First-principles data

| crystal | symmetry | system | theory | remark | result |
|---|---|---|---|---|---|
| CuLi3SiS4 | Pnma | P-on-S substitution | the study of a defect in HSE06 (on r2SCAN's structures) | - | donor level below the CBM (HSE06) 3.10 eV; HSE06 defect acceptor level above the VBM 1.00 eV; HSE06 ionization energy of the deepest defect level, measured from the nearer band edge 1.00 eV |
| In2BaO4 | Pnma | Sn-on-In substitution | a hydrogen-like model (on r2SCAN+rVV10's band mass) | a hydrogen-like estimate | donor level below the CBM (HSE06) 0.02 eV; HSE06 ionization energy of the deepest defect level, measured from the nearer band edge 0.02 eV |
| Be3Li2S4 | P-4m2 | P-on-S substitution | the study of a defect in HSE06 (on r2SCAN's structures) | - | donor level below the CBM (HSE06) 3.41 eV; HSE06 defect acceptor level above the VBM 0.49 eV; HSE06 ionization energy of the deepest defect level, measured from the nearer band edge 0.49 eV |
| SnNa2Se2 | Pnma | H interstitial defect | the study of a defect in HSE06 (on r2SCAN+rVV10's structures) | - | donor level below the CBM (HSE06) 0.78 eV; HSE06 ionization energy of the deepest defect level, measured from the nearer band edge 0.78 eV |
| WAlN3 | Cc | O-on-N substitution | the study of a defect in HSE06 (on r2SCAN's structures) | - | donor level below the CBM (HSE06) 0.85 eV; HSE06 defect acceptor level above the VBM 2.40 eV; HSE06 ionization energy of the deepest defect level, measured from the nearer band edge 0.85 eV |
| KYTe2 | R-3m | interstitial H | the study of a defect in HSE06 (on r2SCAN+rVV10's structures) | - | donor level below the CBM (HSE06) 0.98 eV; HSE06 defect acceptor level above the VBM 0.99 eV; HSE06 ionization energy of the deepest defect level, measured from the nearer band edge 0.98 eV |